DFT results

Within DFT (PBEsol), a sheet of VHfS2Se2 (+1% uniaxial strain along a shortest lattice vector) (remark: doubtful) is found to have an E_vac − EF of 5.45 eV.

Pb₃ZrNb₂O₉ [No. 123] (-1% (001) biaxial strain) was studied in r2SCAN meta-GGA, where its cell volume per atom equals 13.5 Å³/atom.

MnFeCo₃Ni₃ [No. 166] (-1.5% (0001) biaxial strain) was studied in DFT (PBEsol), where its unit cell dimension a equals 4.853 angstrom, its c-axis length equals 12.27 angstrom, its ρ equals 9.235 g/cm³, its average nearest-neighbour interatomic distance equals 2.426 angstrom, its shortest Co nearest-neighbour distance equals 2.426 angstrom and its first-shell Co bond distance (max.) equals 2.478 angstrom.

Sc₅InN₆ [No. 10] was studied in RPBE, where its directionally averaged hole effective mass (harmonic mean) equals 0.443 m0.